## LiMgPtSn in F-43m
DFT (r2SCAN) results
incompressibility: 99 GPa

## Ba3Sr2LaTe6 in C2/m
r2SCAN+rVV10 results
incompressibility: 38 GPa

## CaYRh2Ga in Imm2
DFT (r2SCAN) results
incompressibility: 97 GPa

## Ba2PtZn2 in C2/m
DFT (r2SCAN) results
incompressibility: 31 GPa

## HfPSe in Immm
DFT (r2SCAN) results
incompressibility: 117 GPa

## Rh6CuZn5 in Immm
DFT (r2SCAN) results
incompressibility: 198 GPa

## BaZnTiSe4 in P4/nbm
r2SCAN+rVV10 results
incompressibility: 32 GPa

## La2FeNiSi4 in Amm2
DFT (r2SCAN) results
incompressibility: 104 GPa